compound, symmetry, method, remark, maximum zone-center phonon frequency (no LO-TO splitting) [1/cm]
Li₃Ga, Fm-3m, HSE06, without LO-TO splitting, 383
AgSnGaF6, P312, r2SCAN, without LO-TO splitting, 513
Ta2V3Cu, R-3m, PET-OMat-S (machine-learned potential), without LO-TO splitting, 334
Hf2MoAg, P4/mmm, MACE-MPA-0 (machine-learned potential), without LO-TO splitting, 168